Simulation summary

- orthorhombic SnPtSe [Pca2_1]: mBJ hole mass (harmonic mean over directions) 0.341 m_e
- orthorhombic InSbO3 [Pna2_1]: r2SCAN meta-GGA hole mass (harmonic mean over directions) 1.454 m_e, highest zone-centre vibration of the computed cell 705.3 cm⁻¹
- rhombohedral Li2KAs [R-3m]: vdW-DF2 hole mass (harmonic mean over directions) 0.309 m_e, shear modulus (Hill average) 13.86 GPa, Young's modulus (Hill average) 33.77 GPa, elastic constant C11 70.73 GPa, elastic constant C12 11.24 GPa
- rhombohedral Hg4Mg3S5Se2 [R3m]: PBEsol+D3 hole mass (harmonic mean over directions) 0.200 m_e
- SrPtWO6 [P312]: DFT (PBEsol) hole mass (harmonic mean over directions) 1.567 m_e, shear modulus (Hill average) 38.72 GPa, Young's modulus (Hill average) 103.0 GPa, elastic constant C11 193.8 GPa, elastic constant C12 108.4 GPa
- NaTlS [P4/nmm]: rev-vdW-DF2 (remark: doubtful) hole mass (harmonic mean over directions) 0.676 m_e
- rhombohedral V2AgCuO6 [R3]: r2SCAN meta-GGA (remark: doubtful) hole mass (harmonic mean over directions) 3.317 m_e
- tetragonal ordered K2RbAu2Br0.5Cl0.5 [I-4m2]: r2SCAN meta-GGA hole mass (harmonic mean over directions) 0.291 m_e, highest zone-centre vibration of the computed cell 143.5 cm⁻¹, energy of mixing from Rb6Au4BrCl and K6Au4BrCl in the I4/mmm structure 2.157 meV/atom
- rhombohedral MgRbN3O6 [R3]: TASK (remark: doubtful) hole mass (harmonic mean over directions) 3.848 m_e
- orthorhombic NbAl3O7 [Cmcm]: r2SCAN meta-GGA (remark: doubtful) hole mass (harmonic mean over directions) 2.119 m_e
- tetragonal InAuAgBS4 [I-4]: PBEsol+D3(BJ) hole mass (harmonic mean over directions) 0.720 m_e
- tetragonal B2CSe [I-42d]: r2SCAN meta-GGA hole mass (harmonic mean over directions) 0.332 m_e, shear modulus (Hill average) 189.8 GPa, Young's modulus (Hill average) 431.4 GPa, elastic constant C11 415.5 GPa, elastic constant C12 64.43 GPa
- Ag2NaIrH6 [Fm-3m]: r2SCAN meta-GGA hole mass (harmonic mean over directions) 1.002 m_e, highest zone-centre vibration of the computed cell 2323 cm⁻¹
- Ba4BiTe2Br [I4/mmm]: GAM hole mass (harmonic mean over directions) 0.367 m_e, shear modulus (Hill average) 13.60 GPa, Young's modulus (Hill average) 33.92 GPa, elastic constant C11 52.87 GPa, elastic constant C12 8.99 GPa
- monoclinic Sn2Te5 [C2/m]: BEEF-vdW hole mass (harmonic mean over directions) 0.153 m_e
- orthorhombic MgRb2ICl3 [Immm]: r2SCAN+D3(BJ)-ATM hole mass (harmonic mean over directions) 1.272 m_e, highest zone-centre vibration of the computed cell 260.1 cm⁻¹
- rhombohedral VCu3S3Te [R3m]: DFT (PBEsol) hole mass (harmonic mean over directions) 0.543 m_e, shear modulus (Hill average) 27.97 GPa, Young's modulus (Hill average) 70.17 GPa, elastic constant C11 80.57 GPa, elastic constant C12 26.71 GPa
- monoclinic GaInCdSe2Te2 [C2]: DFT (PBEsol) hole mass (harmonic mean over directions) 0.197 m_e, shear modulus (Hill average) 15.73 GPa, Young's modulus (Hill average) 40.23 GPa, Poisson's ratio (Hill average) 0.279, longitudinal speed of sound in a polycrystal 3.032 km/s
- MgSnSeO6 [P312]: PBEsol+D3(BJ) (remark: doubtful) hole mass (harmonic mean over directions) 3.447 m_e
- hexagonal ordered InTe0.5Se0.5 [P-6m2]: r2SCAN+D3(BJ) hole mass (harmonic mean over directions) 0.150 m_e
- LiCuGa2Se2S2 [C2]: rev-vdW-DF2 hole mass (harmonic mean over directions) 0.416 m_e, highest zone-centre vibration of the computed cell 403.0 cm⁻¹, energy of mixing from LiCuGa2Se4 and LiCuGa2S4 in the I-4 structure 5.592 meV/atom
- tetragonal Tl2HgCl2 [I4/mmm]: mBJ (remark: doubtful) hole mass (harmonic mean over directions) 1.047 m_e
- Cu2InAlO4 [P2/m]: r2SCAN meta-GGA (remark: doubtful) hole mass (harmonic mean over directions) 1.163 m_e
- AlSbSiSe [P3m1]: DFT-LDA hole mass (harmonic mean over directions) 0.315 m_e
- rhombohedral CdSrO2 [R-3m]: r2SCAN meta-GGA (remark: doubtful) hole mass (harmonic mean over directions) 1.026 m_e
- rhombohedral InScRb2Br6 [R-3]: DFT (PBEsol) (remark: doubtful) hole mass (harmonic mean over directions) 0.810 m_e
- rhombohedral ZnSnTe2 [R3m]: r2SCAN+rVV10 (remark: doubtful: the gap is so narrow that the bands may be inverted) hole mass (harmonic mean over directions) 0.235 m_e
- rhombohedral AgYNa2I6 [R3]: r2SCAN meta-GGA (remark: doubtful) hole mass (harmonic mean over directions) 0.926 m_e
- Cd4SeS2Te [Pm]: TM hole mass (harmonic mean over directions) 0.293 m_e, energy of mixing from Cd4Se3Te and Cd4S3Te in the Pm structure -2.554 meV/atom
- monoclinic ordered PbZnS0.5TeSe0.5 [Pm]: BEEF-vdW (remark: doubtful) hole mass (harmonic mean over directions) 0.961 m_e
- ZrGeO4 [C2221]: vdW-DF-cx (remark: doubtful) hole mass (harmonic mean over directions) 2.916 m_e
- monoclinic PtZrHfSe6 [Cm]: r2SCAN+SOC hole mass (harmonic mean over directions) 0.421 m_e